First-principles data

Formula	System	Method	Remark	Result
W(110) (clean surface)	reaction Mo(NMe2)4 → Mo(NMe2)3* + NMe2* (Mo(NMe2)4 = tetrakis(dimethylamido)molybdenum) at a full inhibitor layer of butanethiol (bound by BuSH → C4H9S* + ½ H2; 6.1 per nm²), less one molecule per cell,, 1.48 nm² of surface per supercell	rev-vdW-DF2//r²SCAN+rVV10	not checked against measurements; from a constrained structure, not a true saddle; its electronic state is in doubt; the reference layer relaxed to a lower form	ΔE‡ relative to the separated reactants 6.79 eV; ETS − EIS, with the adsorbed state as initial state (IS) 7.29 eV; shift of the transition-state energy by the inhibitor, inhibited less uninhibited surface, each at its best site 11.03 eV
F-terminated TiN(111) (a full F monolayer on the sites of the next N layer)	reaction MoOCl4 → MoCl4* + O* (in which further bonds part too), 0.93 nm² of surface per supercell	RPBE//r²SCAN+rVV10	r2SCAN+rVV10 missed its lab check on barriers; a structure isn't fully relaxed; its electronic state is in doubt; other bonds change too; the path was followed in a higher electronic state; the saddle may be that of another motion	ΔE‡ relative to the separated reactants 1.02 eV; largest Ea from a path minimum 1.83 eV
amorphous HfO₂ film surface with an areal OH density of 6.7/nm²	HfCl4 adsorbed on a full inhibitor layer of phenylphosphonic acid (bound by PhPO3H2 + OH* → PC6H5O3* + H* + H2O; 3.3 per nm²), 1.19 nm² of surface per supercell	transition-state theory on optB88-vdW//r²SCAN+rVV10	not checked against measurements; it binds more strongly between the inhibitors; one patch of a glass that a learned potential made; rates may be too high at low temperature; with estimated vibrations	Arrhenius activation energy for molecular desorption (250 °C) 1.17 eV; base-10 logarithm of the rate constant for desorption of the intact molecule in s⁻¹ at 150 °C 4.8; base-10 logarithm of the rate constant for desorption of the intact molecule in s⁻¹ at 250 °C 7.5; base-10 logarithm of the rate constant for desorption of the intact molecule in s⁻¹ at 350 °C 9.3
bare Cu(111)	dicarbonyl(cyclopentadienyl)cobalt adsorbed on a full inhibitor layer of aniline (bound by aniline → C6H6N* + ½ H2; 5.4 per nm²), 1.48 nm² cell	optB88-vdW//r²SCAN+rVV10	not checked against measurements	molecular adsorption energy (negative if bound) -0.53 eV
Mo(110) (clean surface)	H2 adsorbed on a full inhibitor layer of 2,2,6,6-tetramethyl-3,5-heptanedione (enol) (bound by Hthd → C11H19O2* + ½ H2; 1.3 per nm²), 1.54 nm² of surface per supercell	transition-state theory on r²SCAN+rVV10	this method missed its lab check on layers' densities and losses; a bond of the adsorbed molecule is much longer than in the gas	Arrhenius activation energy for molecular desorption (250 °C) 0.45 eV; log10 of the prefactor of molecular desorption in s⁻¹ at 250 °C 14.5; base-10 logarithm of the rate constant for desorption of the intact molecule in s⁻¹ at 150 °C 9.2; base-10 logarithm of the rate constant for desorption of the intact molecule in s⁻¹ at 250 °C 10.2; base-10 logarithm of the rate constant for desorption of the intact molecule in s⁻¹ at 350 °C 10.9; base-10 logarithm of the rate constant for desorption of the intact molecule in s⁻¹ at 450 °C 11.4
non-crystalline RuO₂ skin on Ru(0001) carrying 3.8 OH groups per nm² (native oxide of ruthenium, modelled)	tricarbonyl(trimethylenemethane)ruthenium adsorbed on a full inhibitor layer of acetylacetone (enol) (bound by Hacac + OH* → C5H7O2* + H2O; 2.5 per nm²), 1.57 nm² of surface per supercell	rev-vdW-DF2//r²SCAN+rVV10	not checked against measurements; its electronic state is in doubt; one patch of a glass that a learned potential made	molecular adsorption energy (negative if bound) -0.83 eV
Ru(0001) (clean surface)	reaction HfCl4 → HfCl3* + Cl* at a full inhibitor layer of (dimethylamino)dimethyl(octyl)silane (bound by SiMe2(nOct)(NMe2) → SiC12H28N* + ½ H2; 1.9 per nm²), less one molecule per cell,, at a gas pressure of 10 Pa, in a 1.57 nm² simulation cell	transition-state theory on optB88-vdW//r²SCAN+rVV10	not checked against measurements; from a constrained structure, not a true saddle; the inhibitors move aside, over an unknown barrier; the rate leaves out the wait in a deeper state, so may be far too fast; the reference layer relaxed to a lower form; the top may be a constrained point on the way into the layer; with estimated vibrations	log10 kr (reverse reaction, kr in s⁻¹) at 250 °C -2.0; log10 of the reactive sticking coefficient at 250 °C 0.0
Si(100)-(2×1):Cl with one Cl per dimer atom	reaction Hf(NEtMe)4 → Hf(NEtMe)3* + NEtMe* (opening one of the surface's Si-Si bonds; Hf(NEtMe)4 = tetrakis(ethylmethylamido)hafnium), 1.18 nm² of surface per supercell	r²SCAN+rVV10	not checked against measurements	reaction energy from the separated reactants to the adsorbed products 1.43 eV
dried amorphous SiO₂ surface exposing strained Si sites (free OH density 1.4 nm⁻²)	reaction O-H* + Ru(tmm)(CO)3 → O-Ru(CO)3(tmm·H)* (Ru(tmm)(CO)3 = tricarbonyl(trimethylenemethane)ruthenium) at a full inhibitor layer of (dimethylamino)trimethylsilane (bound by SiMe3(NMe2) → SiC3H9* + C2H6N*; 0.7 per nm²), 1.45 nm² of surface per supercell	optB88-vdW//r²SCAN+rVV10	not checked against measurements; one patch of a glass that a learned potential made; the slab has a lower form	ΔE‡ relative to the separated reactants 0.20 eV; ETS − EIS, with the adsorbed state as initial state (IS) 1.14 eV; shift of the transition-state energy by the inhibitor, inhibited less uninhibited surface, each at its best site 0.26 eV; reaction energy from the separated reactants to the adsorbed products -1.00 eV
amorphous MoO₃ slab with a surface OH density of 4.1 per nm², modeling the native oxide on molybdenum	reaction C6H11O* + H2O → C6H12O + OH* at a full inhibitor layer of 3-hexyne (bound by hexyne + H* → C6H11*; 2.7 per nm²), 1.46 nm² of surface per supercell	rev-vdW-DF2//r²SCAN+rVV10	r2SCAN+rVV10 missed its lab check on layers' densities and losses; one patch of a glass that a learned potential made; the reference surface relaxed to a lower form	reaction energy from the separated reactants to the adsorbed products -0.12 eV; overall reaction energy, separated reactants to separated products 0.54 eV; energy of desorption of the volatile product 0.66 eV
bare Co(0001)	trichloro(cyclopentadienyl)hafnium adsorbed, 0.84 nm² cell	r²SCAN+rVV10	-	nearest-neighbor distance from the molecule's Hf to surface Co 2.62 Å; nearest-neighbor distance from the molecule's Cl to surface Co 2.41 Å; percentage elongation of the most stretched Hf-Cl bond of the adsorbate 13 %; q_Bader of the adsorbed molecule -0.37 e
clean (001) surface of C54-type TiSi₂	methoxo(methyl)bis(methylcyclopentadienyl)hafnium adsorbed, 1.57 nm² of surface per supercell	transition-state theory on optB88-vdW//r²SCAN+rVV10	not checked against measurements; a lower, reacted state exists; the slab has a lower form	Arrhenius activation energy for molecular desorption (250 °C) 1.73 eV; base-10 logarithm of the rate constant for desorption of the intact molecule in s⁻¹ at 150 °C 0.9; base-10 logarithm of the rate constant for desorption of the intact molecule in s⁻¹ at 250 °C 4.9; base-10 logarithm of the rate constant for desorption of the intact molecule in s⁻¹ at 350 °C 7.5; base-10 logarithm of the rate constant for desorption of the intact molecule in s⁻¹ at 450 °C 9.4
amorphous Al₂O₃ film surface with an areal OH density of 7.2/nm²	reaction [C6H5N]H* + InCp → [C6H5N]In* + CpH (InCp = (cyclopentadienyl)indium) at a full inhibitor layer of aniline (bound by aniline + OH* → C6H6N* + H2O; 4.5 per nm²), less one molecule per cell,, 1.11 nm² of surface per supercell	r²SCAN+rVV10	one patch of a glass that a learned potential made; the slab has a lower form	partial charge of the reacting N atom at the transition state from Bader analysis -1.60 e; partial charge of the reacting H atom at the transition state from Bader analysis 0.31 e; partial charge of the reacting In atom at the transition state from Bader analysis 0.69 e; partial charge of the reacting C atom at the transition state from Bader analysis -0.16 e
amorphous WO3 with 4.1 OH per nm² (a model of tungsten's native oxide), carrying the product of O-H* + RuCpEt(CO)2 → O-Ru(C5H5)(CO)2* + C2H6	reaction Ru(C5H5)(CO)2* + H2 → RuH(C5H5)(CO)2* + H* (with that H on an atom that held the fragment, and then RuC7H6O2 leaves to the gas), at a gas pressure of 10 Pa, in a 1.46 nm² simulation cell	transition-state theory on r²SCAN+rVV10	not checked against measurements; an upper limit; one patch of a glass that a learned potential made; the precursor's own reaction is doubtful	log10 of the net turnover frequency in s⁻¹ at 150 °C, neglecting competing reactions -9.6; log10 of the net turnover frequency in s⁻¹ at 250 °C, neglecting competing reactions -7.0; log10 of the net turnover frequency in s⁻¹ at 350 °C, neglecting competing reactions -5.3; log10 of the net turnover frequency in s⁻¹ at 450 °C, neglecting competing reactions -4.0